{"formula": "UMn4P2 (001) surface", "sg": "P42/mnm", "case": "3.6 Å thick film", "xc": "DFT-LDA", "density of states within about 0.2 eV of the Fermi level [states/eV per atom]": 1.439, "spin polarisation near the Fermi level [%]": 14.04, "largest spin moment on one atom [μB]": 0.333}
{"formula": "TaNb7 (100) surface", "sg": "I4/mmm", "case": "6.9 Å thick film", "xc": "HSE06 hybrid DFT", "remark": "doubtful", "density of states within about 0.2 eV of the Fermi level [states/eV per atom]": 0.860}
{"formula": "Hf4MoPd", "sg": "P4/mmm", "xc": "DFT (PBEsol)", "density of states within about 0.2 eV of the Fermi level [states/eV per atom]": 1.199, "shear modulus (Hill average) [GPa]": 40.08, "Young's modulus (Hill average) [GPa]": 110.0, "elastic constant C11 [GPa]": 215.8, "elastic constant C12 [GPa]": 114.7, "elastic constant C13 [GPa]": 111.4}
{"formula": "PdAu6In2", "sg": "C2/m", "xc": "HSE06 hybrid DFT", "density of states within about 0.2 eV of the Fermi level [states/eV per atom]": 0.241}
{"formula": "Sc3RhGa3Si2", "sg": "P-62m", "xc": "DFT (PBEsol)", "density of states within about 0.2 eV of the Fermi level [states/eV per atom]": 0.307, "shear modulus (Hill average) [GPa]": 77.21, "Young's modulus (Hill average) [GPa]": 190.5, "elastic constant C11 [GPa]": 202.6, "elastic constant C12 [GPa]": 66.48, "elastic constant C13 [GPa]": 81.53}
{"formula": "MgZnGa (11-20) surface", "sg": "P-6m2", "case": "13.0 Å thick film", "xc": "HSE06 hybrid DFT", "density of states within about 0.2 eV of the Fermi level [states/eV per atom]": 0.321}
{"formula": "ScZrBi", "sg": "P4/nmm", "xc": "r2SCAN+SOC", "density of states within about 0.2 eV of the Fermi level [states/eV per atom]": 0.863}
{"formula": "La3CoAl3Si2", "case": "(10-10) thin film, ≈12-Å-thick layer with the outermost La substituted by Lu, indices in the ordered crystal's lattice basis", "xc": "r2SCAN meta-GGA", "density of states within about 0.2 eV of the Fermi level [states/eV per atom]": 0.495}
{"formula": "LaPtAuGa2", "sg": "P4/nmm", "case": "(110) surface, 8.7 Å film", "xc": "DFT (PBEsol)", "remark": "doubtful", "density of states within about 0.2 eV of the Fermi level [states/eV per atom]": 0.624}
{"formula": "Hf5Fe4Pd (101) surface", "sg": "P4/mmm", "case": "12.1 Å thick film", "xc": "r2SCAN meta-GGA", "density of states within about 0.2 eV of the Fermi level [states/eV per atom]": 0.615}
{"formula": "CaCu2Al2 (100) surface", "sg": "P4/nmm", "case": "8.3 Å thick film", "xc": "HSE06 hybrid DFT", "remark": "doubtful", "density of states within about 0.2 eV of the Fermi level [states/eV per atom]": 0.337}
{"formula": "CaMnIrGe2 (100) surface", "sg": "I-4m2", "case": "8.0 Å thick film", "xc": "HISS", "density of states within about 0.2 eV of the Fermi level [states/eV per atom]": 0.341, "spin polarisation near the Fermi level [%]": 29.50, "largest spin moment on one atom [μB]": 4.170}
{"formula": "LaCuIn2", "case": "(001) thin film, ≈11-Å-thick layer with the outermost In substituted by Ga, indices in the ordered crystal's lattice basis", "xc": "v2-sregTM", "density of states within about 0.2 eV of the Fermi level [states/eV per atom]": 0.706}
{"formula": "Pd3AuSn6 (11-20) surface", "sg": "R-3m", "case": "4.4 Å thick film", "xc": "r2SCAN meta-GGA", "density of states within about 0.2 eV of the Fermi level [states/eV per atom]": 0.493}
{"formula": "TiVZn4", "sg": "P4/mmm", "xc": "HSE06 hybrid DFT", "density of states within about 0.2 eV of the Fermi level [states/eV per atom]": 0.403}
{"formula": "HfNb2Mo (110) surface", "sg": "P4/mmm", "case": "9.1 Å thick film", "xc": "TM", "density of states within about 0.2 eV of the Fermi level [states/eV per atom]": 0.965}
{"formula": "Ta6Nb (100) surface", "sg": "C2/m", "case": "10.3 Å thick film", "xc": "HSE06 hybrid DFT", "density of states within about 0.2 eV of the Fermi level [states/eV per atom]": 0.978}
{"formula": "CoPt2 (001) surface", "sg": "I41/amd", "case": "22.9 Å thick film", "xc": "DFT (PBEsol)", "density of states within about 0.2 eV of the Fermi level [states/eV per atom]": 1.256, "spin polarisation near the Fermi level [%]": -52.04, "largest spin moment on one atom [μB]": 2.082}
{"formula": "Co2Ni3Al2 (100) surface", "sg": "C2/m", "case": "3.7 Å thick film", "xc": "HSE06 hybrid DFT", "density of states within about 0.2 eV of the Fermi level [states/eV per atom]": 0.236, "spin polarisation near the Fermi level [%]": 28.04}
{"formula": "CuSn2", "case": "(001) thin film, about 12 Å thick, with indium in place of the outermost tin", "xc": "HSE06 hybrid DFT", "density of states within about 0.2 eV of the Fermi level [states/eV per atom]": 0.426}
{"formula": "AgCu3", "case": "(110) thin film, approximately 8 Å thick, {100} in cubic notation, with platinum replacing the outermost silver", "xc": "HSE03", "remark": "doubtful", "density of states within about 0.2 eV of the Fermi level [states/eV per atom]": 0.211}
{"formula": "AgNbSe3 (100) surface", "sg": "Cmcm", "case": "5.2 Å thick film", "xc": "r2SCAN meta-GGA", "density of states within about 0.2 eV of the Fermi level [states/eV per atom]": 0.505}
{"formula": "Hf2CuZn6 (10-10) surface", "sg": "P-3m1", "case": "9.2 Å thick film", "xc": "DFT (PBEsol)", "density of states within about 0.2 eV of the Fermi level [states/eV per atom]": 0.619}
{"formula": "Nb4VC5", "case": "(110) film, about 9 Å thick ({321} on the underlying cubic axes), with Ta for the outermost Nb", "xc": "TM", "density of states within about 0.2 eV of the Fermi level [states/eV per atom]": 0.492}